Simulation summary

r2SCAN + spin-orbit coupling gives ordered BaSe0.5S0.5 (R3m, #160) a SOC-induced split-off energy of the valence band of 0.31 eV, a valence-band spin-splitting energy of 9 meV, a valence-band spin-splitting coefficient α of 0.16 eV Å and a spin-splitting energy ΔE (CB) of 0.00 meV. r2SCAN + spin-orbit coupling gives potassium rhodium ruthenium chloride (KRhRuCl6) (P312, #149) a SOC-induced split-off energy of the valence band of 0.18 eV, a valence-band spin-splitting energy of 110 meV and a spin-splitting energy ΔE (CB) of 0.00 meV. r2SCAN + spin-orbit coupling predicts that tetragonal LaSeF has a SOC-induced split-off energy of the valence band of 0.44 eV, a valence-band spin-splitting energy of 0.00 meV, a valence-band spin-splitting coefficient α of 0.00 eV Å, a spin-splitting energy ΔE (CB) of 0.00 meV and a linear spin-splitting coefficient of the conduction band of 0.00 eV Å. r2SCAN + spin-orbit coupling gives rubidium calcium magnesium bromide (Rb2CaMgBr6) (Fm-3m, #225) a SOC-induced split-off energy of the valence band of 0.28 eV, a valence-band spin-splitting energy of 0.00 meV, a valence-band spin-splitting coefficient α of 0.00 eV Å, a spin-splitting energy ΔE (CB) of 0.00 meV and a linear spin-splitting coefficient of the conduction band of 0.00 eV Å. r2SCAN + spin-orbit coupling predicts that zinc aluminum selenide (ZnAl2Se4) (I-4, #82) has a SOC-induced split-off energy of the valence band of 0.37 eV, a valence-band spin-splitting energy of 0.00 meV and a spin-splitting energy ΔE (CB) of 0.00 meV. r2SCAN + spin-orbit coupling predicts that Ga3CuAs2Se2 (P-4m2, #115) has a SOC-induced split-off energy of the valence band of 0.13 eV, a valence-band spin-splitting energy of 0.00 meV, a valence-band spin-splitting coefficient α of 0.11 eV Å, a spin-splitting energy ΔE (CB) of 0.00 meV and a linear spin-splitting coefficient of the conduction band of 0.20 eV Å. r2SCAN + spin-orbit coupling gives ordered Mg2Ge0.5Si0.5 (P4/mmm, #123) a SOC-induced split-off energy of the valence band of 0.11 eV, a valence-band spin-splitting energy of 0.00 meV, a valence-band spin-splitting coefficient α of 0.00 eV Å, a spin-splitting energy ΔE (CB) of 0.00 meV and a linear spin-splitting coefficient of the conduction band of 0.00 eV Å. r2SCAN + spin-orbit coupling gives Rb3OBr (Pm-3m, #221) a SOC-induced split-off energy of the valence band of 0.003 eV, a valence-band spin-splitting energy of 0.00 meV, a valence-band spin-splitting coefficient α of 0.00 eV Å, a spin-splitting energy ΔE (CB) of 0.00 meV and a linear spin-splitting coefficient of the conduction band of 0.00 eV Å. r2SCAN + spin-orbit coupling gives Na3AsS4 (I-43m) a SOC-induced split-off energy of the valence band of 0.045 eV, a valence-band spin-splitting energy of 0.00 meV and a spin-splitting energy ΔE (CB) of 0.00 meV. r2SCAN + spin-orbit coupling gives ordered Sr0.5Ca0.5Hf0.5Ti0.5O3 (F-43m, #216) a SOC-induced split-off energy of the valence band of 0.018 eV, a valence-band spin-splitting energy of 0.00 meV, a conduction-band split-off energy of 0.081 eV and a spin-splitting energy ΔE (CB) of 0.00 meV. r2SCAN + spin-orbit coupling gives InAl2P3 (Cc) a SOC-induced split-off energy of the valence band of 0.075 eV, a valence-band spin-splitting energy of 0.00 meV, a spin-splitting energy ΔE (CB) of 0.00 meV and a linear spin-splitting coefficient of the conduction band of 0.08 eV Å. r2SCAN + spin-orbit coupling predicts that ordered LiGa0.5Al0.5Te2 (I-4, #82) has a SOC-induced split-off energy of the valence band of 0.85 eV, a valence-band spin-splitting energy of 6 meV, a valence-band spin-splitting coefficient α of 0.22 eV Å, a spin-splitting energy ΔE (CB) of 0.00 meV and a linear spin-splitting coefficient of the conduction band of 0.09 eV Å. r2SCAN + spin-orbit coupling predicts that ordered Ge0.25Si0.75 (P-4m2, #115) has a SOC-induced split-off energy of the valence band of 0.11 eV, a valence-band spin-splitting energy of 0.00 meV and a spin-splitting energy ΔE (CB) of 0.00 meV. r2SCAN + spin-orbit coupling predicts that Ra2OsH6 (Fm-3m) has a SOC-induced split-off energy of the valence band of 0.25 eV, a valence-band spin-splitting energy of 0.00 meV, a valence-band spin-splitting coefficient α of 0.00 eV Å, a spin-splitting energy ΔE (CB) of 0.00 meV and a linear spin-splitting coefficient of the conduction band of 0.00 eV Å. r2SCAN + spin-orbit coupling predicts that B2 CsF has a SOC-induced split-off energy of the valence band of 0.17 eV, a valence-band spin-splitting energy of 0.00 meV, a valence-band spin-splitting coefficient α of 0.00 eV Å, a spin-splitting energy ΔE (CB) of 0.00 meV and a linear spin-splitting coefficient of the conduction band of 0.00 eV Å. r2SCAN + spin-orbit coupling gives NaBaTiNbO6 (F-43m) a SOC-induced split-off energy of the valence band of 0.017 eV, a valence-band spin-splitting energy of 0.00 meV, a conduction-band split-off energy of 0.068 eV and a spin-splitting energy ΔE (CB) of 0.00 meV. r2SCAN + spin-orbit coupling gives KSr2LaSe4 (P2/m) a SOC-induced split-off energy of the valence band of 0.33 eV, a valence-band spin-splitting energy of 0.00 meV, a valence-band spin-splitting coefficient α of 0.00 eV Å, a spin-splitting energy ΔE (CB) of 0.00 meV and a linear spin-splitting coefficient of the conduction band of 0.00 eV Å. r2SCAN + spin-orbit coupling gives Bi2Mg6AsN (Fm-3m, #225) a SOC-induced split-off energy of the valence band of 1.38 eV, a valence-band spin-splitting energy of 0.00 meV, a valence-band spin-splitting coefficient α of 0.00 eV Å, a spin-splitting energy ΔE (CB) of 0.00 meV and a linear spin-splitting coefficient of the conduction band of 0.00 eV Å. r2SCAN + spin-orbit coupling gives beryllium aluminum sulfide (BeAl2S4) (I-42m, #121) a SOC-induced split-off energy of the valence band of 0.076 eV, a valence-band spin-splitting energy of 0.00 meV and a spin-splitting energy ΔE (CB) of 0.00 meV. r2SCAN + spin-orbit coupling predicts that Ga2ZnSe2S2 (C2, #5) has a SOC-induced split-off energy of the valence band of 0.25 eV, a valence-band spin-splitting energy of 0.00 meV, a valence-band spin-splitting coefficient α of 0.16 eV Å, a spin-splitting energy ΔE (CB) of 0.00 meV and a linear spin-splitting coefficient of the conduction band of 0.12 eV Å. r2SCAN + spin-orbit coupling predicts that GaKAsH (P3m1, #156) has a SOC-induced split-off energy of the valence band of 0.24 eV, a valence-band spin-splitting energy of 0.00 meV, a spin-splitting energy ΔE (CB) of 0.00 meV and a linear spin-splitting coefficient of the conduction band of 0.12 eV Å. r2SCAN + spin-orbit coupling predicts that ZnCaPI (R-3m, #166) has a SOC-induced split-off energy of the valence band of 0.17 eV, a valence-band spin-splitting energy of 0.00 meV, a valence-band spin-splitting coefficient α of 0.00 eV Å, a spin-splitting energy ΔE (CB) of 0.00 meV and a linear spin-splitting coefficient of the conduction band of 0.00 eV Å. r2SCAN + spin-orbit coupling predicts that RbAg3Cd4F12 (Im-3) has a SOC-induced split-off energy of the valence band of 0.002 eV, a valence-band spin-splitting energy of 0.00 meV, a valence-band spin-splitting coefficient α of 0.00 eV Å, a spin-splitting energy ΔE (CB) of 0.00 meV and a linear spin-splitting coefficient of the conduction band of 0.00 eV Å. r2SCAN + spin-orbit coupling predicts that ZnCuAgSiTe4 (I-4, #82) has a SOC-induced split-off energy of the valence band of 0.57 eV, a valence-band spin-splitting energy of 1 meV, a valence-band spin-splitting coefficient α of 0.24 eV Å, a spin-splitting energy ΔE (CB) of 0.00 meV and a linear spin-splitting coefficient of the conduction band of 0.12 eV Å. r2SCAN + spin-orbit coupling predicts that zinc beryllium selenide (ZnBeSe2) (Cm, #8) has a SOC-induced split-off energy of the valence band of 0.39 eV, a valence-band spin-splitting energy of 0.00 meV, a valence-band spin-splitting coefficient α of 0.06 eV Å and a spin-splitting energy ΔE (CB) of 0.00 meV. r2SCAN + spin-orbit coupling gives lithium silver iodide (LiAgI2) (P3m1, #156) a SOC-induced split-off energy of the valence band of 0.57 eV, a valence-band spin-splitting energy of 0.00 meV, a spin-splitting energy ΔE (CB) of 0.00 meV and a linear spin-splitting coefficient of the conduction band of 0.18 eV Å. r2SCAN + spin-orbit coupling predicts that francium beryllium arsenide (FrBe4As3) (P4/mmm, #123) has a SOC-induced split-off energy of the valence band of 0.39 eV, a valence-band spin-splitting energy of 0.00 meV, a valence-band spin-splitting coefficient α of 0.00 eV Å, a spin-splitting energy ΔE (CB) of 0.00 meV and a linear spin-splitting coefficient of the conduction band of 0.00 eV Å. r2SCAN + spin-orbit coupling gives silver aluminum selenide (AgAl5Se8) (C2, #5) a SOC-induced split-off energy of the valence band of 0.17 eV, a valence-band spin-splitting energy of 3 meV, a valence-band spin-splitting coefficient α of 0.08 eV Å, a spin-splitting energy ΔE (CB) of 0.00 meV and a linear spin-splitting coefficient of the conduction band of 0.09 eV Å. r2SCAN + spin-orbit coupling predicts that BeSiAsP (Cc, #9) has a SOC-induced split-off energy of the valence band of 0.17 eV, a valence-band spin-splitting energy of 1 meV, a valence-band spin-splitting coefficient α of 0.12 eV Å and a spin-splitting energy ΔE (CB) of 7 meV. r2SCAN + spin-orbit coupling gives HfSe2S (P2_1/m, #11) a SOC-induced split-off energy of the valence band of 0.16 eV, a valence-band spin-splitting energy of 0.00 meV, a valence-band spin-splitting coefficient α of 0.00 eV Å, a spin-splitting energy ΔE (CB) of 0.00 meV and a linear spin-splitting coefficient of the conduction band of 0.00 eV Å. r2SCAN + spin-orbit coupling predicts that sodium yttrium hafnium selenide (Na2Y2HfSe6) (C2/m, #12) has a SOC-induced split-off energy of the valence band of 0.45 eV, a valence-band spin-splitting energy of 0.00 meV, a valence-band spin-splitting coefficient α of 0.00 eV Å, a spin-splitting energy ΔE (CB) of 0.00 meV and a linear spin-splitting coefficient of the conduction band of 0.00 eV Å. r2SCAN + spin-orbit coupling predicts that titanium palladium gallium antimonide (Ti2Pd2GaSb) (I-42d, #122) has a SOC-induced split-off energy of the valence band of 0.10 eV, a valence-band spin-splitting energy of 0.00 meV, a spin-splitting energy ΔE (CB) of 6 meV and a linear spin-splitting coefficient of the conduction band of 0.14 eV Å.